{"formula": "(001)-oriented Sr2InNbO6 surface", "sg": "P2_1/c, No. 14", "case": "O termination above 2 Sr, from the bulk band edges", "xc": "HSE06", "electron affinity [eV]": -0.1}
{"formula": "Rb2Cd(SeO3)2", "sg": "R-3m, No. 166", "case": "C on the O site, growth conditions giving the lowest defect formation energy", "xc": "r2SCAN with HSE06 band edges", "remark": "further charges may be stable", "formation energy with Fermi level in mid gap [eV]": 1.89}
{"formula": "(01-12)-oriented alpha-GaPO4 surface", "sg": "P3_121, No. 152", "case": "O termination above O, from the bulk band edges", "xc": "r²SCAN", "ionization potential [eV]": 8.4}
{"formula": "CuScS2", "sg": "P3m1, No. 156", "case": "Zr on the Sc site", "xc": "r2SCAN with HSE06 band edges", "unpaired electrons (charge +1)": 0.00, "unpaired electrons (charge 0)": 1, "unpaired electrons (charge -1)": 2}
{"formula": "CaSrO (49.2% Ca)", "sg": "Fm-3m, No. 225", "case": "randomly mixed alloy", "xc": "r²SCAN", "mixing energy [meV/atom]": 32.2, "interaction parameter [eV per shared site]": 0.257, "density [g/cm³]": 4.29, "volume above Vegard's law [%]": 0.5}
{"formula": "CdInSbTe", "sg": "R3m, No. 160", "xc": "r2SCAN+rVV10", "nearest neighbours (Cd–Sb) [Å]": 2.79, "nearest neighbours (In–Sb) [Å]": 2.81, "nearest neighbours (Cd–Te) [Å]": 2.85}
{"formula": "(10-14)-oriented LiErSe2 surface", "sg": "R-3m, No. 166", "case": "LiErSe2 termination above LiErSe2, from the bulk band edges", "xc": "r²SCAN", "remark": "4f levels left out", "electron affinity [eV]": 3.3}
{"formula": "Cu2SiSe3", "sg": "Cc, No. 9", "case": "Se interstitial, growth conditions giving the lowest defect formation energy", "xc": "r2SCAN with HSE06 band edges", "remark": "further charges may be stable", "formation energy with Fermi level in mid gap [eV]": 2.66}
{"formula": "4H-SiC", "case": "K on the Si site, on the 2a site, fractional coordinates 0, 0, 0", "xc": "DD-RSH-CAM", "zero phonon line (hole capture at charge -1) [eV]": 1.92, "relaxation energy (hole capture at charge -1) [eV]": 0.22, "mean phonon energy (hole capture at charge -1) [meV]": 83, "lower bound on the Huang Rhys factor (hole capture at charge -1)": 2.7, "classical barrier to nonradiative capture (hole capture at charge -1) [eV]": 3.23, "emission peak if radiative (hole capture at charge -1) [eV]": 1.70}
{"formula": "BiBO3", "sg": "P2_1/c, No. 14", "case": "C on the O site, atomic position 4e: 0.43, 0.61, 0.33", "xc": "r2SCAN with HSE06 band edges", "transition level above valence band (+3/+2) [eV]": 1.12, "transition level below conduction band (+3/+2) [eV]": 3.31, "transition level above valence band (+2/+1) [eV]": 1.57, "transition level below conduction band (+2/+1) [eV]": 2.86, "transition level above valence band (+1/0) [eV]": 1.99, "transition level below conduction band (+1/0) [eV]": 2.44}
{"formula": "perovskite SrHfS3", "case": "La on the Sr site", "xc": "r2SCAN with HSE06 band edges", "transition level above valence band (+1/0) [eV]": 2.32, "transition level below conduction band (+1/0) [eV]": 0.00}
{"formula": "CaSc2TiO6", "sg": "R3, No. 146", "case": "Li on the Ca site", "xc": "r2SCAN with HSE06 band edges", "emission width at 300 K (electron capture at charge 0) [eV]": 0.72}
{"formula": "(001)-oriented Bi3SbSe3 surface", "sg": "P2_1/m, No. 11", "case": "SbSe termination above 2 Bi", "xc": "r2SCAN+rVV10", "outer atoms move out from slab middle (Se) [Å]": -0.16, "outer atoms move out from slab middle (Sb) [Å]": 0.04}
{"formula": "Cu2InGaTe2Se2", "sg": "C2, No. 5", "case": "Co on the Cu site, site 2b, x/a = 0, y/b = 0.27, z/c = 0.5", "xc": "r2SCAN+rVV10 with HSE06 band edges", "remark": "further charges may be stable", "unpaired electrons (charge +1)": 3, "unpaired electrons (charge 0)": 2}
{"formula": "LaCoSi", "sg": "P4/nmm", "case": "(001) surface, ending in La over Si", "xc": "r2SCAN+rVV10", "moment within spheres of topmost atoms (Co) [μB]": 0.83}
{"formula": "Sr13Al6Si8O", "sg": "C2/m, No. 12", "case": "neutral O vacancy, oxygen-rich environment", "xc": "r²SCAN", "formation energy [eV]": 6.2}
{"formula": "orthorhombic CaSiN2", "case": "Si-on-N antisite defect, Wyckoff position 8c at (0.15, 0.72, 0.04)", "xc": "HSE06", "remark": "further charges may be stable", "transition level above valence band (+3/+1) [eV]": 1.48, "transition level below conduction band (+3/+1) [eV]": 3.27, "transition level above valence band (+1/0) [eV]": 1.66, "transition level below conduction band (+1/0) [eV]": 3.09, "transition level above valence band (0/-1) [eV]": 2.31, "transition level below conduction band (0/-1) [eV]": 2.44}
{"formula": "BaBe2Si2O7", "sg": "Pmn2_1, No. 31", "case": "Si-on-Be antisite defect, growth conditions giving the lowest defect formation energy", "xc": "r2SCAN with HSE06 band edges", "remark": "further charges may be stable", "formation energy with Fermi level at valence band top (charge +2) [eV]": -7.20, "formation energy with Fermi level at valence band top (charge +1) [eV]": -1.51, "formation energy with Fermi level at valence band top (charge 0) [eV]": 3.23, "formation energy with Fermi level at valence band top (charge -1) [eV]": 9.92, "formation energy with Fermi level at valence band top (charge -2) [eV]": 16.43}
{"formula": "CrRhSe4", "sg": "C2/m, No. 12", "xc": "r2SCAN+rVV10", "exfoliation energy [meV/Å²]": 30.1, "exfoliation energy [meV/atom]": 110, "exfoliation energy without relaxing the layer [meV/Å²]": 39.1, "layer states at Fermi level [per eV per atom]": 0.62, "layer work function [eV]": 5.82}
{"formula": "Mg3Hf2ZrN6", "sg": "C2/m", "case": "(131) surface, ending in Mg3Hf2ZrN6 over Mg3Hf2ZrN6, from the bulk band edges", "xc": "HSE06", "ionization potential [eV]": 4.7}
{"formula": "CsAgBr2", "sg": "Cmcm", "case": "(010) surface, ending in Br over Cs, from the bulk band edges", "xc": "HSE06", "electron affinity [eV]": 2.1}
{"formula": "(100)-oriented Sc4C5 surface", "sg": "Pbam, No. 55", "case": "Sc termination above C", "xc": "r²SCAN", "work function [eV]": 3.7}
{"formula": "(10-11)-oriented Sc4Ir3Zn surface", "sg": "R-3m, No. 166", "case": "half a plane of Zn termination above Sc", "xc": "r²SCAN", "surface energy [J/m2]": 1.7}
{"formula": "GaN", "case": "Ba on the Ga site", "xc": "HSE06", "remark": "further charges may be stable", "zero phonon line (electron capture at charge 0) [eV]": 1.97, "relaxation energy (electron capture at charge 0) [eV]": 0.65, "mean phonon energy (electron capture at charge 0) [meV]": 52, "lower bound on the Huang Rhys factor (electron capture at charge 0)": 12.6, "classical barrier to nonradiative capture (electron capture at charge 0) [eV]": 0.67, "emission peak if radiative (electron capture at charge 0) [eV]": 1.32}